DFT results

AlCu2Sr2 in C2/c, no. 15 / r²SCAN / reflectance (450 nm): 61 % / reflectance (550 nm): 67 % / reflectance (633 nm): 68 % / reflectance (650 nm): 67 %
Rh3Ta2Ca in P4/mmm, no. 123 / r²SCAN / reflectance (450 nm): 44 % / reflectance (550 nm): 46 % / reflectance (633 nm): 49 % / reflectance (650 nm): 50 %
NiTiZr in Pnma, no. 62 / r²SCAN / reflectance (450 nm): 52 % / reflectance (550 nm): 51 % / reflectance (633 nm): 53 % / reflectance (650 nm): 53 %
CoFeP in P-62m, no. 189 / r²SCAN / reflectance (450 nm): 50 % / reflectance (550 nm): 52 % / reflectance (633 nm): 58 % / reflectance (650 nm): 59 %
Al2GaV in I-4m2, no. 119 / r²SCAN / reflectance (450 nm): 55 % / reflectance (550 nm): 53 % / reflectance (633 nm): 52 % / reflectance (650 nm): 52 %
LaPd4Bi in F-43m / r²SCAN / reflectance (450 nm): 52 % / reflectance (550 nm): 51 % / reflectance (633 nm): 51 % / reflectance (650 nm): 50 %
InNi6Mn in P4/mmm, no. 123 / r²SCAN / reflectance (450 nm): 59 % / reflectance (550 nm): 63 % / reflectance (633 nm): 66 % / reflectance (650 nm): 65 %
Al2CoNb in P4/mmm, no. 123 / r²SCAN / reflectance (450 nm): 48 % / reflectance (550 nm): 49 % / reflectance (633 nm): 49 % / reflectance (650 nm): 49 %
Ag3SrGe in I4mm, no. 107 / r²SCAN / reflectance (450 nm): 59 % / reflectance (550 nm): 61 % / reflectance (633 nm): 54 % / reflectance (650 nm): 53 %
Ni2Ti4Zr in Cmmm, no. 65 / r²SCAN / reflectance (450 nm): 51 % / reflectance (550 nm): 59 % / reflectance (633 nm): 62 % / reflectance (650 nm): 63 %
CuLaPO in P4/nmm, no. 129 / r²SCAN / reflectance (450 nm): 23 % / reflectance (550 nm): 27 % / reflectance (633 nm): 26 % / reflectance (650 nm): 24 %
Sc6Ge2Se3S in C2/m, no. 12 / r²SCAN / reflectance (450 nm): 33 % / reflectance (550 nm): 39 % / reflectance (633 nm): 41 % / reflectance (650 nm): 41 %
AgMg4La in P-62m, no. 189 / r²SCAN / reflectance (450 nm): 57 % / reflectance (550 nm): 67 % / reflectance (633 nm): 67 % / reflectance (650 nm): 68 %
La5Ru3Zn2 in I213 / r²SCAN / reflectance (450 nm): 58 % / reflectance (550 nm): 58 % / reflectance (633 nm): 56 % / reflectance (650 nm): 57 %
PdSi3As2 in P1 / r²SCAN / reflectance (450 nm): 50 % / reflectance (550 nm): 51 % / reflectance (633 nm): 50 % / reflectance (650 nm): 50 %
BaLaIn in P4/nmm / r²SCAN / reflectance (450 nm): 56 % / reflectance (550 nm): 52 % / reflectance (633 nm): 50 % / reflectance (650 nm): 50 %
CuMoZrHf in F-43m, no. 216 / r²SCAN / reflectance (450 nm): 43 % / reflectance (550 nm): 62 % / reflectance (633 nm): 63 % / reflectance (650 nm): 64 %
Pd2RhSc3 in P4/mmm, no. 123 / r²SCAN / reflectance (450 nm): 25 % / reflectance (550 nm): 43 % / reflectance (633 nm): 53 % / reflectance (650 nm): 55 %
CaRu2Ga2C in P4/mmm / r²SCAN / reflectance (450 nm): 43 % / reflectance (550 nm): 48 % / reflectance (633 nm): 53 % / reflectance (650 nm): 54 %
V6WAl in Pm-3 / r²SCAN / reflectance (450 nm): 57 % / reflectance (550 nm): 60 % / reflectance (633 nm): 64 % / reflectance (650 nm): 65 %
VCrRhPt in I-4m2 / r²SCAN / reflectance (450 nm): 65 % / reflectance (550 nm): 60 % / reflectance (633 nm): 59 % / reflectance (650 nm): 59 %
Cr3V4 in R-3m, no. 166 / r²SCAN / reflectance (450 nm): 56 % / reflectance (550 nm): 59 % / reflectance (633 nm): 61 % / reflectance (650 nm): 61 %
MgCuSi in Imm2 / r²SCAN / reflectance (450 nm): 60 % / reflectance (550 nm): 57 % / reflectance (633 nm): 49 % / reflectance (650 nm): 49 %
Ga3Zn3Ti in R-3m, no. 166 / r²SCAN / reflectance (450 nm): 54 % / reflectance (550 nm): 55 % / reflectance (633 nm): 56 % / reflectance (650 nm): 56 %